hexagonal Al3Zr4 (P6/mmm), O interstitial complexed with the Zr vacancy, vacancy on the 2d Zr site by PBEsol (remark: not checked against measurements; a lower pair with a displaced host atom isn't counted; only metastable, as the same atoms are lower as a pair) → relative formation energy of O (most stable site = 0) under extreme Zr-rich conditions, at which a native defect forms at no energy cost 3.73 eV, relative formation energy of O (most stable site = 0) under extreme Al-rich conditions, at which a native defect forms at no energy cost 2.54 eV, formation energy relative to the most stable O site, at the midpoint of the chemical potential range 3.14 eV